{"formula": "HfTiSe2Te2", "sg": "Pm, no. 6", "case": "2D slab, N = 2 layers", "xc": "r²SCAN+D3(BJ)", "cleavage energy [J/m²]": 0.38}
{"formula": "Cs2AuCuO2", "sg": "C2/m, no. 12", "case": "(010) surface plane, d_slab = 8.7 Å", "xc": "r²SCANh", "electron affinity [eV]": 1.15}
{"formula": "Mg6CoNi2", "sg": "P2, no. 3", "xc": "PBEsol", "electronic density of states near the Fermi level (within about 0.4 eV) [states/eV per atom]": 0.650, "degree of spin polarisation around EF [%]": -24.56, "maximum atom-resolved spin moment [Bohr magnetons]": 0.848, "ΔH_mix relative to Mg2Ni (P6222) and Mg2Co (P6222) [meV per atom]": 16.29}
{"formula": "PtSi4", "sg": "P4/nbm", "xc": "PET-OMat-S (machine-learned potential)", "Voigt–Reuss–Hill shear modulus [GPa]": 40.01, "aggregate Young's modulus Y (VRH) [GPa]": 108.6, "single-crystal elastic constant C11 [GPa]": 197.2, "single-crystal elastic constant C12 [GPa]": 73.56, "single-crystal elastic constant C13 [GPa]": 113.8, "single-crystal elastic constant C33 [GPa]": 146.4}
{"formula": "YSc2InN4", "sg": "I4/mmm, no. 139", "case": "(100) surface plane, d_slab = 9.3 Å", "xc": "PET-OMAD-S (machine-learned potential)", "γ_surf [J/m²]": 0.99}
{"formula": "HfTiTe4", "sg": "P-3m1, no. 164", "case": "neutral V_Hf center, 24 atoms per supercell", "xc": "LDA+U", "electronic density of states near the Fermi level (within about 0.4 eV) [states/eV per atom]": 0.536}
{"formula": "molybdenum mononitride (MoN)", "sg": "P6_3/mmc, no. 194", "case": "O_N center, with 6.25% oxygen", "xc": "PBE", "electronic density of states near the Fermi level (within about 0.4 eV) [states/eV per atom]": 0.466}
{"formula": "TiW4", "sg": "R-3m, no. 166", "case": "(0001) surface plane, d_slab = 4.6 Å", "xc": "PBEsol", "remark": "doubtful: it includes the strain energy of another functional's geometry", "γ_surf [J/m²]": 3.58}
{"formula": "Bi3Se4", "sg": "R-3m, no. 166", "case": "2D slab, N = 2 layers", "xc": "PBE+D4", "electronic density of states near the Fermi level (within about 0.2 eV) [states/eV per atom]": 0.365}
{"formula": "Cu2AlN2I", "sg": "I-4m2", "xc": "PBEsol", "electronic density of states near the Fermi level (within about 0.2 eV) [states/eV per atom]": 0.259}
{"formula": "ScAlCO", "sg": "P6_3mc, no. 186", "case": "neutral H_i center, 32 atoms per supercell", "xc": "RPBE", "remark": "doubtful", "total spin moment per cell [Bohr magnetons]": 0.246, "maximum atom-resolved spin moment [Bohr magnetons]": 0.044}
{"formula": "InAlGaSbAs2", "sg": "C2", "xc": "r²SCAN+D3(BJ)", "directional harmonic mean hole mass ⟨1/mh*⟩⁻¹ [m₀]": 0.114}
{"formula": "wurtzite ZnSe", "sg": "P63mc", "experiment": "band gap = 2.8 eV (wurtzite)", "xc": "HSE06@PBE", "calculated band-gap energy [eV]": 2.43}
{"formula": "AgCu2Sn", "sg": "Amm2, no. 38", "xc": "PBE+D2", "electronic density of states near the Fermi level (within about 0.4 eV) [states/eV per atom]": 0.264}
{"formula": "Zn2SeTe", "sg": "P-4m2, no. 115", "case": "Sb_Te center, with 12.5% antimony", "xc": "PBEsol", "unit-cell edge length a [angstrom]": 4.132, "lattice parameter c [angstrom]": 5.850, "average distance from the dopant site to its 4 nearest neighbors [angstrom]": 2.547, "volumetric strain based on volume per atom [%]": -0.188}
{"formula": "VMnC", "sg": "I-4m2, no. 119", "xc": "PBEsol", "formation energy [eV per atom]": -0.23}
{"formula": "ZrTiGe2Si2", "sg": "C2, no. 5", "xc": "PBEsol", "electronic density of states near the Fermi level (within about 0.2 eV) [states/eV per atom]": 0.352}
{"formula": "GeSi5", "sg": "I-4m2, no. 119", "case": "(100) surface plane, H-passivated thin film, t = 5.8 Å", "xc": "PBEsol", "ionization energy [eV]": 4.77}
{"formula": "Ru2Co4PtGe2Si2", "sg": "P3m1", "xc": "PBEsol", "ρ [g cm⁻³]": 9.745, "average nearest-neighbor distance [angstrom]": 2.379, "unit-cell edge length a [angstrom]": 3.961, "lattice parameter c [angstrom]": 10.46, "average distance between Co and its 11 nearest neighbours [angstrom]": 2.565, "average distance between Pt and its 11 nearest neighbours [angstrom]": 2.648}
{"formula": "GeBiSbTe4", "sg": "R3m", "case": "sheet, 1 layer", "xc": "r²SCAN+rVV10", "remark": "doubtful", "ionization energy [eV]": 5.37}
{"formula": "MoGeSi", "sg": "Cmmm, no. 65", "case": "(100) surface plane, d_slab = 7.0 Å", "xc": "optB88-vdW", "electronic density of states near the Fermi level (within about 0.2 eV) [states/eV per atom]": 0.727}
{"formula": "Zn5S2Se2Te", "sg": "Imm2, no. 44", "xc": "Stillinger-Weber (force field)", "mean atomic volume [A^3/atom]": 22.8}
{"formula": "NiPd3", "sg": "Pm-3m", "xc": "PBEsol", "electronic density of states near the Fermi level (within about 0.4 eV) [states/eV per atom]": 1.536, "degree of spin polarisation around EF [%]": -39.81, "Voigt–Reuss–Hill shear modulus [GPa]": 69.69, "aggregate Young's modulus Y (VRH) [GPa]": 187.8, "maximum zone-centre vibrational frequency of the computational cell [cm⁻¹]": 242.0, "maximum atom-resolved spin moment [Bohr magnetons]": 0.795}
{"formula": "stishovite (silicon dioxide)", "case": "(001) surface plane, d_slab = 4.0 Å", "experiment": "SiO2 (amorphous): ionisation energy = 9.4 eV", "xc": "PBE", "ionization energy [eV]": 6.89}
{"formula": "TiZrCN", "sg": "R3m, no. 160", "case": "B_C center, site fraction 1/7", "xc": "r²SCAN", "substitution energy E_sub [eV]": 1.08}
{"formula": "K2AuBi", "sg": "Cmcm, no. 63", "xc": "HSE06@PBE", "calculated band-gap energy [eV]": 1.40}
{"formula": "Ni3Al4", "sg": "C2/m, no. 12", "xc": "PBE", "unit-cell edge length a [angstrom]": 11.41, "b [angstrom]": 3.884, "lattice parameter c [angstrom]": 4.798, "ρ [g cm⁻³]": 4.657, "average nearest-neighbor distance [angstrom]": 2.417, "lattice parameter β (conventional cell) [°]": 107.7}
{"formula": "PbCdS2", "sg": "R-3m, no. 166", "case": "(10-10) surface plane, d_slab = 4.6 Å", "xc": "SCAN", "ionization energy [eV]": 5.39}
{"formula": "WSeS", "sg": "P-3m1", "case": "sheet, 3 layers", "xc": "optB88-vdW", "remark": "doubtful", "ionization energy [eV]": 4.73}
{"formula": "manganese diboride (MnB2)", "sg": "P6/mmm, no. 191", "case": "neutral H_i center, 24-atom supercell, B-rich conditions", "xc": "LDA", "remark": "doubtful: it includes the strain energy of another functional's geometry", "E_form [eV]": 1.73}
{"formula": "tin(II) fluoride (SnF2)", "sg": "P2_12_12_1, no. 19", "case": "neutral Cu_i center, 24-atom supercell, Sn-rich conditions", "xc": "LAK", "remark": "doubtful: it includes the strain energy of another functional's geometry", "E_form [eV]": 2.95}
{"formula": "Mg14AgSb", "sg": "P-6m2, no. 187", "case": "neutral V_Mg center (next to 2 Ag and 10 Mg), 32 atoms per supercell", "xc": "PBEsol", "electronic density of states near the Fermi level (within about 0.4 eV) [states/eV per atom]": 0.407}